Computed values

## MoP in P-6m2, free-standing 1.13 nm thick (11-20) film, 7 atomic layers, with 5.6 H atoms/nm² adsorbed in an ordered layer on the top face, 300 K, current along [0001]
PBEsol on rescaled r2SCAN geometries results
remark: not checked against measurements; functionals differ widely on its moments; for the clean film: very sensitive to the Fermi level
G_bal/G_bal,clean along the same crystal direction: 1.14